r²SCAN+rVV10//rev-vdW-DF2 run on the reaction Ti(CH3)Cl3* + Si* → Ti(CH3)Cl2* + SiCl* on Si-terminated C54-TiSi2(111) (remark: the same calculation in rev-vdW-DF2 missed its lab check; the surface itself rearranges; the barrier may be too low, as DFT didn't follow the whole path) finished: Ea relative to separately adsorbed reactants = 0.54 eV
HSE06 on r²SCAN geometries run on non-crystalline Ga-Zn oxide of metal composition Ga:Zn = 1:1, Zn atom (bonded to 4 O; 3.65 Å from the defect) at interstitial H (charge -1; as H on metal; nearest metals Ga at 1.6 Å, Zn at 2.4 Å, Ga at 3.0 Å, Ga at 3.2 Å and Zn at 3.3 Å) (remark: such values missed their lab check; a learned potential made the glass; usually not the lowest form at this charge) finished: ⁶⁷Zn quadrupolar coupling constant C_Q = 21.4 MHz
HSE run on Si dangling bond (backed by two Si and one O) with P in place of the Si near the interface of HfO2 on Si(001), 0.6 Å into the Si from interface 2, the lower (001) face of Si against HfO2 (remark: one site in one model; shallow levels aren't counted) finished: Fermi-level-independent charge state within the band gap of Si = 0.00 e
transition-state theory on HSE06-D3(BJ)//r²SCAN+rVV10 run on amorphous HfO2 with 6.7 OH/nm², reaction C3H9OSi* + H* → C3H10OSi at a full inhibitor layer of (dimethylamino)trimethylsilane (bound by SiMe3(NMe2) + H* → SiC3H9* + C2H7N; 2.5 per nm²), 1.19 nm² cell (remark: r2SCAN+rVV10 missed its lab check on layers' densities and losses; one patch of a glass that a learned potential made) finished: Arrhenius activation energy in the forward direction at 250 °C = 0.70 eV, decadic logarithm of the rate constant for the forward step in s⁻¹ at 250 °C = 5.7, activation energy from the local Arrhenius slope for gaseous product desorption at 250 °C = 1.45 eV, log10 of the rate coefficient for desorption of the gaseous product in s⁻¹ at 250 °C = 4.5
rev-vdW-DF2//r²SCAN+rVV10 run on a-SiO2 surface, F surface density 4.1 nm⁻², reaction Si* + F* + Hacac(g) → Si(acac)* + HF(g) at a top Si atom (originally bonded to 3 O and 1 F), 1.45 nm² cell (remark: not checked against measurements; a state may be metastable; one patch of a glass that a learned potential made) finished: energy change on ligand uptake = 0.55 eV
r²SCAN run on polar orthorhombic ZrO2 whose cation sites are 6.25% Gd and 3.12% Ce, with 1.56% of the O sites vacant to compensate, stress-free, one quasi-random Zr29Gd2CeO63 cell, uniform polarization reversal through the tetragonal structure (remark: the same calculation in r2SCAN+rVV10 missed its lab check; real films switch at far lower fields) finished: intrinsic coercive field from the maximum slope of the switching path, forward = 7.0 MV/cm, intrinsic coercive field from max. dE/dP along the path, backward switching = 3.5 MV/cm
RPBE run on GaP (F-43m), in tension along [111], other stresses relaxed finished: true tensile stress σ at ε = 14.2% = 12.5 GPa, true tensile stress σ at ε = 15% = 12.5 GPa, true tensile stress σ at ε = 16.2% = 12.1 GPa, true tensile stress σ at ε = 17.5% = 11.6 GPa
r²SCAN+rVV10//rev-vdW-DF2 run on adsorbed Al(CH3CH(CH2)CH3)2Br on the Al-terminated (110) surface of γ-TiAl (remark: the same calculation in rev-vdW-DF2 missed its lab check; some starts fell apart, so it may be short-lived; the slab's lower magnetic state isn't used) finished: adsorption energy (negative values indicate binding) = -1.68 eV, formation energy w.r.t. Al(s) + HBr(g) + CH4(g) + H2(g) = 2.93 eV
r²SCAN run on rutile SnO2, Na_{i} diffusion, path: the lowest for long-range travel along one line, charge +1 (remark: not checked against measurements) finished: lowest principal value of the migration dipole tensor, P_saddle − ⟨P_ground⟩ with the ground state averaged over its orientations (positive when it dilates the lattice) = 0.3 eV, middle eigenvalue of ΔP = P_saddle − ⟨P_ground state⟩, with ⟨ ⟩ the average over orientations (positive for lattice expansion) = 1.6 eV, largest eigenvalue of ΔPij = Pij(saddle) − ⟨Pij(ground state)⟩ averaged over orientations (positive for lattice expansion) = 1.6 eV
r²SCAN+rVV10 run on Mo(110) with half a monolayer of O adsorbed at three-fold hollows in a (2×1) pattern, O atom (in CO; bonded to C) of reacted tricarbonyl(1,3-cyclohexadiene)ruthenium (split into C8H8O2Ru (on Mo and O) and CO (on Mo)), coverage 0.89 per nm² (remark: other products may be lower) finished: internuclear distance of the oxygen-carbon bond = 1.17 Å, vertical distance above the highest heavy atom of the adsorbate-free surface = 1.7 Å
r²SCAN run on asymmetric 35.4° grain boundary (1 -4 1)/(-11 -4 5) (Σ27) in fcc Rh finished: largest void radius, taken to atomic centers with no atomic radius subtracted = 2.11 Å
r²SCAN run on coincidence interface of Al-terminated θ-CuAl2(001) with two sheets of graphene, matched at 3:20 surface cells, rotated by 15°, graphene strained by 3.5% and -0.4% (remark: not checked against measurements; an idealized interface; the partner is strained, as a thick film wouldn't be; a lower structure may exist) finished: work of separation for cohesive failure in the CuAl2, leaving its interfacial layer bonded to the other side = 2.06 J m⁻²
HSE06 on r²SCAN geometries run on amorphous InGaZnO4, O atom (bonded to 2 In, 1 Ga and 1 Zn; 3.36 Å from the defect) at an O vacancy holding one H (charge -1; as H on metal; the missing O was bonded to 3 In and 1 Ga; nearest metals Ga at 2.0 Å, Ga at 2.2 Å, In at 2.3 Å, In at 2.3 Å and In at 2.9 Å) (remark: such values missed their lab check; a learned potential made the glass; metals trap two of the electrons, and in HSE06 such forms are almost never as stable as charge +1; includes a lasting rearrangement of the glass) finished: ¹⁷O quadrupole coupling constant (C_Q) = 2.57 MHz
r²SCAN+rVV10 run on slab model of the monoclinic Hf0.5Zr0.5O2 (111) surface (P21/c, free-standing, 5 cation layers), Hf and Zr in alternate planes, at +3% biaxial strain, bare (remark: not checked against measurements) finished: xx component of the bulk stress tensor at equal strain (x along the 7.51 Å in-plane cell vector, positive for tension) = 10.49 GPa, tension-positive in-plane stress of the strain-matched bulk at right angles to the 7.51 Å cell edge = 7.25 GPa, absolute value of the bulk shear stress τxy at the film's strain (x along the 7.51 Å lattice vector, z along the film normal) = 1.02 GPa, surface stress fxx (x along the 7.51 Å cell edge, tensile > 0) = 3.30 N/m, surface stress τ transverse to the 7.51 Å unit-cell edge (τ > 0 tensile) = 1.79 N/m, absolute shear surface stress along the 7.51 Å lattice vector = 0.50 N/m
r²SCAN+rVV10 run on wz-ZnO, (0001) film at 0% biaxial strain (remark: this method missed its lab check) finished: high-frequency dielectric constant perpendicular to the c axis = 4.39, ε∞,∥ = 4.45
rev-vdW-DF2//r²SCAN+rVV10 run on atomic N adsorbed on Si0.5Ge0.5(100), with OH on each dimer's Si and H on its Ge, on alternate sides of the row, coverage 0.82 per nm² (remark: not checked against measurements; the gap nearly closes, so it's sensitive to the cell and method; one random arrangement of the alloy; a bond of the surface opens) finished: E_ads (negative for stable adsorption) = -4.88 eV, Ead referenced to 0.5 N2 = 0.27 eV
HSE06+D3(BJ) run on Cl on S's site near the interface of amorphous HfO2 on monolayer MoS2, 1.3 Å into the monolayer MoS2 from interface 1 (remark: one site in one model; a metastable level; includes a wider rearrangement of the stack; a broken-symmetry spin state; its depth differs with its charge; this method missed its lab check) finished: Et − EV (-1/-2, ML MoS2) = 1.57 eV
transition-state theory on rev-vdW-DF2//r²SCAN+rVV10 run on clean Cu(111), reaction Hf(OtBu)4 → Hf(OtBu)3* + OtBu* (Hf(OtBu)4 = tetrakis(tert-butoxo)hafnium) at a full inhibitor layer of acetylacetone (enol) (bound by Hacac → C5H7O2* + ½ H2; 2.7 per nm²), 1.48 nm² cell, gas at 10 Pa (remark: not checked against measurements; an unconfirmed saddle; the inhibitors move aside, over an unknown barrier; the product can fall back, so it assumes a further step that takes 1 s; with estimated vibrations) finished: log₁₀ of the net reaction rate per surface site (s⁻¹) at 150 °C, side reactions ignored = -20.9, log₁₀ of the net reaction rate per surface site (s⁻¹) at 250 °C, side reactions ignored = -17.9, log₁₀ of the net reaction rate per surface site (s⁻¹) at 350 °C, side reactions ignored = -17.1
ωB97M-V//ωB97X-D3(BJ) run on reaction TeOBr⁺(g) → TeBr(g) + O⁺(g) (remark: not checked against measurements) finished: dissociation energy D_0 = 8.10 eV
ωB97X-D3(BJ) run on gaseous ZnEt(OH), name: ethyl(hydroxo)zinc finished: zero-point vibrational energy (ZPVE) = 2.117 eV
a collision-limit estimate on PBE0-D3(BJ) run on gas-phase reaction Bi(iBu)3 → Bi(iBu)2 + iBu (remark: not checked against measurements) finished: upper-bound log10 k(p→∞) at 200 °C, with k in s⁻¹ = -1.3, upper-bound log10 k(p→∞) at 300 °C, with k in s⁻¹ = 2.5, upper-bound log10 k(p→∞) at 400 °C, with k in s⁻¹ = 5.3
LAK run on Nb3Be2 (P4/mbm), r2SCAN structure finished: mean Fermi velocity vF = 3.89 ×10⁵ m/s
r²SCAN+rVV10 run on AlF3 in its bulk form (R-3c), etch reaction AlF3(s) + 2 HBr(g) → AlFBr2(g) + 2 HF(g) finished: overall reaction energy per atom removed = 3.87 eV
r²SCAN+rVV10 run on a shorted capacitor of tetragonal (P4mm) BaTiO3 (001) between SrO-ended SrRuO3(001) electrodes, 17 cation planes thick, ending in TiO2, cubic perovskite SrRuO3 strained to fit the film, abrupt single-domain model, with Al in place of all the outermost cations at its top interface, polarized toward the top interface, at the interface that the polarization points toward (remark: not checked against measurements) finished: d(outermost film cations–first electrode plane) = 1.82 Å, buckling Δz of the first electrode plane = 0.20 Å, Bader charge per unit area of the electrode half nearer the interface = 2.42 e/nm², mean Bader charge q_Bader of the film's outermost O = -1.56 e, signed distance from the film's outermost cation plane to its outermost oxygen atom (outward positive) = 0.07 Å
transition-state theory on optB88-vdW//r²SCAN+rVV10 run on clean Ru(0001), reaction [C6H15O3Si]* + Ru(EtCp)2 → EtCp* + [C6H15O3Si]Ru(EtCp)* (Ru(EtCp)2 = bis(ethylcyclopentadienyl)ruthenium) at a full inhibitor layer of trimethoxy(propyl)silane (bound by Si(nPr)(OMe)3 → SiC6H15O3* + ½ H2; 1.9 per nm²), 1.57 nm² cell, gas at 10 Pa (remark: not checked against measurements; a higher saddle may lie on the way; with estimated vibrations) finished: common logarithm of the forward reaction rate coefficient (per second, from the adsorbed state) at 250 °C = -23.2
ωB97X-V run on product complex of the gas-phase ligand exchange MoO2(acac)2 + AlH3 → MoH(O)2(acac) + AlH2(acac), singlet; acac: acetylacetonate finished: separation of the aluminum and oxygen atoms between which the reaction forms a bond = 1.83 Å, Mayer bond order of the Al–O bond formed in the reaction = 1.38
GGA-PBEsol run on cubic Laves phase NaPt2, r2SCAN structure finished: areal ballistic conductance for transport normal to the (001) plane = 0.574 ×10¹⁵ S/m², areal ballistic conductance for transport normal to the (110) plane = 0.568 ×10¹⁵ S/m², areal ballistic conductance for transport normal to the (111) plane = 0.524 ×10¹⁵ S/m²
GGA-PBEsol run on diamond cubic Si, substitutional tin atom, neutral finished: Sn self-force constant (same in all directions) = 12.0 eV/Å²
PBE0-D3(BJ)//ωB97X-D3(BJ) run on gas-phase dissociation ZnMe2(NH3) → ZnMe2 + NH3 (remark: not checked against measurements) finished: BDE at 0 K = 0.27 eV
RPBE//r²SCAN+rVV10 run on a-Al2O3 surface, F surface density 7.2 nm⁻², ligand transfer F* + AlCl(CH3)2 → Cl* + AlF(CH3)2, which hands Cl to a top Al atom (originally bonded to 2 O and 2 F), 1.11 nm² cell (remark: r2SCAN+rVV10 missed its lab check on barriers; a higher saddle may lie on the way; one patch of a glass that a learned potential made; the surface is metastable, as it has a lower form) finished: activation barrier relative to the adsorbed state = 0.75 eV, transition-state energy relative to the separated reactants = -0.16 eV, reverse activation barrier relative to the adsorbed products = 0.05 eV, overall activation barrier including product desorption (maximum energy increase from any state to a subsequent one) = 0.99 eV
DD-PBE0 on HSE06 geometries run on cubic diamond (C), substitutional fluorine atom, charge -2, spin 1/2, about Cs symmetry, nucleus: C with 3 C at 1.45 to 1.46 Å, 2.95 Å from the atom with the most spin, mean of 2 alike finished: ¹³C isotropic hyperfine parameter a_iso = 25.5 MHz, ¹³C anisotropic hyperfine parameter b (A∥ = a + 2b) = 12.0 MHz, spin density integrated over the atom's Voronoi cell = 0.097 electrons
r²SCAN run on Al/Ta co-doped orthorhombic Pbcn HfO2 with 12.5% Al and 12.5% Ta on the cation sites, stress-free, one quasi-random Hf24Al4Ta4O64 cell (remark: not checked against measurements) finished: min(apc, bpc, cpc) = 4.832 Å, intermediate pseudo-cubic cell parameter = 5.137 Å, longest cell edge in the pseudocubic setting = 5.673 Å